r²SCAN run on CaSmSi2 [Pmmn] (remark: 4f moments left out) finished: net magnetization = 0.00 μ_B/atom
GGA-PBEsol run on KMo4O6 (potassium molybdenum oxide) [P4/mbm] finished: density = 6.54 g/cm3, E_hull (compound itself excluded from the hull) = -44 meV atom⁻¹, density of states at the Fermi energy = 0.35 per eV per atom